Simulation summary

| crystal | symmetry | case | functional | calculated band gap [eV] |
|---|---|---|---|---|
| CuTeSeCl | P21/c | sheet, 1 layer | HSE06+D3 | 2.23 |